First-principles data

Task: estimate the r²SCAN+U result for AlWO4 (space group P-1).
Answer: magnetic moment per atom 0.00 μB per atom